With DFT (PBEsol), we obtain for In substituting for Mg (site 1 of 2) in Mg2PbMnO6 in R3 (1 in 8) a substitution energy E_sub of 2.5 eV. Calculations on a Mn_Ni center in Ni2HfSi2 in I4/mmm, #139 (1 out of 10) with DFT (r2SCAN) yield a substitution energy E_sub of 1.1 eV. With DFT (r2SCAN), we obtain for Hg substituting for Zn in Cd3ZnS4 in R3m (1 in 4) a substitution energy E_sub of 1.3 eV. Calculations on a Cu_Pd center (11-fold site) in GaPd6Ca2 in C2/m, #12 (1 out of 24) with r2SCAN+SOC (remark: doubtful: it includes the strain energy of another functional's geometry) yield a substitution energy E_sub of 0.5 eV. Calculations on a F_O center in Cu2La4O in I4/mmm, #139 (1 out of 5) with hybrid DFT (HSE06) yield a substitution energy E_sub of 0.5 eV. Calculations on an As_Bi center in bismuth orthogermanate in I-43d, #220 (1 out of 8) with DFT (PBEsol) yield a substitution energy E_sub of 0.7 eV. With SOGGA11, we obtain for a Ca_Sn center in stannic sulfide in I41/amd, #141 (1 out of 8) a substitution energy E_sub of -0.3 eV. With rev-vdW-DF2, we obtain for a Zr_Hf center (site 1 of 2) in NbTiHf2Si8 in Pm, #6 (1 out of 4) (remark: doubtful: it includes the strain energy of another functional's geometry) a substitution energy E_sub of -0.2 eV. Calculations on Pt substituting for Rh (next to 3 Ge and 8 Zn) in Rh2Zn4GeSi in P-6m2 (1 in 8) with r2SCAN+SOC yield a substitution energy E_sub of 0.1 eV. With r2SCAN-L, we obtain for a Te_P center in CoCrP in Pnma, #62 (1 out of 8) (remark: doubtful: it includes the strain energy of another functional's geometry) a substitution energy E_sub of 3.0 eV. Calculations on a Si_As center (site 3 of 3) in ScAs3S6 in P21/m, #11 (1 out of 12) with r2SCAN+D3(BJ)-ATM yield a substitution energy E_sub of -0.2 eV. With hybrid DFT (HSE06), we obtain for Nb substituting for Sn in Sr2SnO4 in Cmce (1 in 4) (remark: doubtful: it includes the strain energy of another functional's geometry) a substitution energy E_sub of -2.9 eV. With DFT (PBEsol), we obtain for an Ag_In center (site 2 of 3) in In2Pt3 in P63/mmc, #194 (1 out of 16) a substitution energy E_sub of 2.0 eV. Calculations on a Ga_Si center in Hg2SiTe4 in I-4, #82 (1 out of 5) with MACE-MPA-0 (machine-learned potential) yield a substitution energy E_sub of -0.7 eV. Calculations on vanadium on the Ta site (3-fold site) in AlTa3C2 MAX phase (1 out of 24) with hybrid DFT (HSE06) yield a substitution energy E_sub of 0.4 eV. With rev-vdW-DF2, we obtain for a Co_Ni center in NiV7 in Im-3m, #229 (1 out of 4) (remark: doubtful: it includes the strain energy of another functional's geometry) a substitution energy E_sub of -0.2 eV.